Simulation summary

formula; method; interface energy [J m⁻²]
Zr/β-Ga2O3 (-201) interface; r2SCAN; -5.60
ZrNi/ZnO (000-1) interface; r2SCAN; -3.84
ScAg on ZnO(0001); r2SCAN; -4.91
Cr3Ga on AlGaAs2(001); r2SCAN; 1.80